Calculated properties

formula, symmetry, system, method, remark, result, experiment
BiCuCl₄(102), "P4₁22, tetragonal", -, r2SCAN, -, surface energy 0.14 J/m², -
Os₂ZrSi, "Fm3̄m, cubic", -, r2SCAN, -, electronic permittivity by r2SCAN 22.51, -
Be4Al6O12S, I-43m, -, r2SCAN, -, net moment 0.00 μB per atom, -
LiTi2N3, Fddd, -, r2SCAN, -, energy of formation -1.60 eV per atom, -
CoAlGeO₅(010), "Cc, monoclinic", spin-paired calculation, r2SCAN, -, surface energy 2.24 J/m², -
Ba2CaSnTe4, Cm, -, HSE06, -, energy of formation -1.52 eV per atom, -
lithium nickel vanadate, "P4₁22, tetragonal", -, r2SCAN, -, density 4.40 g/cm³; energy above competing phases -9 meV/atom; cohesive energy 5.38 eV/atom, "LiNiVO4 (spinel, Fd-3m): density = 4.328 g/cm³ (X-ray density)"
Tm₃NiAl₃Si₂, "P6̄2m, hexagonal", face: (0 0 1), "a learned potential, on slabs that it relaxed and DFT didn't", -, "mean surface energy of the equilibrium shape, from slabs that a learned potential relaxed and DFT didn't 1.56 J/m²; share of the equilibrium shape on its main form of face, from slabs that a learned potential relaxed and DFT didn't 50 %; flatness of the equilibrium shape, from slabs that a learned potential relaxed and DFT didn't 1; elongation of the equilibrium shape, from slabs that a learned potential relaxed and DFT didn't 1.18; sphericity of the equilibrium shape, from slabs that a learned potential relaxed and DFT didn't 0.96; share of the equilibrium shape on {001}, from slabs that a learned potential relaxed and DFT didn't 1 %", -
CoAsO₄, "P3₁21, trigonal", -, r2SCAN+U, -, shear modulus 11 GPa; Young's modulus 30 GPa, -
Ba₂Bi₂O₅, "Pnma, orthorhombic", -, r2SCAN, -, bulk modulus 40 GPa, -
KCr₄S₈, "R3̄m, rhombohedral", -, r2SCAN, -, shear modulus 13 GPa; Young's modulus 34 GPa, -
Sn₂Ta₂O₇, "P1, triclinic", -, r2SCAN+rVV10, -, density 7.52 g/cm³; cohesive energy 6.46 eV/atom, "Sn2Ta2O7 (sukulaite, Fd-3m): density = 8.33 g/cm³ (synthetic)"
PrBr₂Cl, "P2₁/m, monoclinic", -, r2SCAN+rVV10, 4f moments left out, net moment 0.00 μB per atom, -
CaHf₂SnS₆, "C2/m, monoclinic", -, r2SCAN+rVV10, -, energy of formation -1.63 eV per atom, -
PbTi(PO₄)₂, "C2/c, monoclinic", -, HSE06, -, calculated band gap 4.24 eV, -
potassium iron(III) pyrophosphate, "P2₁/c, monoclinic", -, r2SCAN+U, -, energy of formation -2.41 eV per atom, -
RbZn₂VMoO₈, "P2₁/c, monoclinic", -, HSE06, -, calculated band gap 4.38 eV, -
holmium stannate pyrochlore(110), -, -, r2SCAN+rVV10, 4f levels left out, semilocal ionisation energy 6.03 eV; semilocal electron affinity 2.43 eV, -
gallium arsenate, "Cmcm, orthorhombic", -, "r2SCAN+rVV10, averaged at 300 K", -, mean hole mass 1.94 mₑ, -
NaSn30MoSe32, Cm, -, HSE06, -, calculated band gap 1.04 eV, -
Fe3NiP3, Pnma, -, r2SCAN, -, calculated band gap 0.00 eV, -
Ca₈Sn₂Te₉, "P3̄m1, trigonal", -, HSE06, -, calculated least direct gap 0.54 eV; calculated band gap with spin-orbit coupling 0.29 eV, -
ordered In₀.₂₅Ga₀.₇₅N, "Cm, monoclinic", -, r2SCAN+rVV10, -, bulk modulus 181 GPa, -
HfPt₆Sn(0001), "R3̄m, rhombohedral", slab: large, RPBE, -, adsorption energy of H by RPBE -0.33 eV; adsorption energy of OH by RPBE 0.56 eV; adsorption energy of H less that of OH by RPBE -0.88 eV, -
Ta₇Sn₂H, "I4/mmm, tetragonal", -, r2SCAN, -, density 14.47 g/cm³; cohesive energy 6.40 eV/atom; states at Fermi level 0.762 per eV per atom, -
SrCaCu₂Al, "Imm2, orthorhombic", -, r2SCAN, -, net moment 0.00 μB per atom, -
Pb₃Ru₃O₁₀, "I4̄m2, tetragonal", -, r2SCAN, -, energy of formation -1.25 eV per atom, -
MgNiO₃, "R3̄, rhombohedral", -, r2SCAN, -, bulk modulus 187 GPa, -
K₇AsS₂, "P6₃/mmc, hexagonal", -, HSE06+D3, -, energy of formation -0.91 eV per atom, -
W₈TcSi, "P4mm, tetragonal", element: Si, r2SCAN, -, surface energy of the lowest termination of the easiest face 3.05 J/m²; work function of the lowest termination of the easiest face 4.84 eV; share of Si in the easiest face as seen from above 10 %, -
Nb3P2N2, P-6m2, -, r2SCAN, -, shear modulus 127 GPa; Young's modulus 322 GPa, -
strontium zinc oxide, "Pnma, orthorhombic", -, r2SCAN+rVV10, -, shear modulus 55 GPa; Young's modulus 141 GPa, -